DFT results

| Formula | System | Method | Remark | Result |
|---|---|---|---|---|
| interstitial O near the interface of SiO2 on Si(110) | 1.2 Å into the Si from interface 2, bonded to 2 Si at charge 0, bonded to 2 Si at charge -2 | TASK | one site in one model; one charge is only metastable; its rebonding leaves an atom further out short of a bond; a charge may be bound only by the small cell; the same calculation in HSE06 missed its lab check | energy of the 0/-1 charge transition level above the valence-band maximum of silicon 3.82 eV |
| N on Si's site near the interface of HfO2 on Si(001) | 2.1 Å into the Si from interface 1, the upper (001) face of Si against HfO2 | HSE06 | one site in one model; includes a wider rearrangement of the stack; its depth differs with its charge; this method missed its lab check | energy of the +1/0 charge transition level above the valence-band maximum of silicon 0.30 eV |
| interstitial H in the Si4O5N2/Si(001) interface region | depth 1.3 Å in Si (interface 1), bonded to 1 N in charge state +1 and to 1 Si in charge state -1 | HSE06 | one site in one model; one charge is only metastable; its rebonding leaves an atom further out short of a bond; its depth differs with its charge; this method missed its lab check | energy of the +1/0 charge transition level above the valence-band maximum of silicon 1.51 eV; CTL (+1/0) depth below the Si CBM -0.39 eV; thermodynamic transition level ε(+1/0) relative to the valence band maximum of amorphous Si4O5N2 4.01 eV; trap depth below the conduction band of amorphous Si4O5N2, +1/0 transition 1.99 eV |
| V_Si near the interface of HfO2 over SiO2 on Si(110) | 0.6 Å into the Si from interface 4, the lower (110) face of Si against SiO2, at a site bonded to 1 O + 3 Si | HSE06 | one site in one model; one charge is only metastable; the defect moves or rebonds away from this site; includes a wider rearrangement of the stack; not converged with the cell's size; this method missed its lab check | energy of the +1/0 charge transition level above the valence-band maximum of silicon -0.38 eV; CTL (+1/0) depth below the Si CBM 1.51 eV; thermodynamic transition level ε(+1/0) relative to the valence band maximum of amorphous HfO2 2.20 eV; trap depth below the conduction band of amorphous HfO2, +1/0 transition 3.35 eV; thermodynamic transition level ε(+1/0) relative to the valence band maximum of amorphous SiO2 3.21 eV; trap depth below the conduction band of amorphous SiO2, +1/0 transition 4.27 eV |